rhombohedral Ta6Nb(10-10) [R-3], 10.6 Å slab
functional: HSE06
WF: 4.42 eV

hexagonal NbCu2(10-10) [P63/mmc], 12.5 Å slab
functional: r2SCAN+SOC
WF: 4.15 eV

monoclinic La2AgF8(010) [C2/m], 11.3 Å slab
functional: PBEsol
WF: 6.15 eV

orthorhombic Y4ZnGa3(010) [Imm2], 8.6 Å slab
functional: PBEsol
WF: 3.36 eV